First-principles data

At the MACE-MPA-0 (machine-learned potential) level, ordered PbS0.5Se0.5 [P4/mmm] (+2% axial strain in the [001] direction) shows a volume of 29.2 Å³ per atom.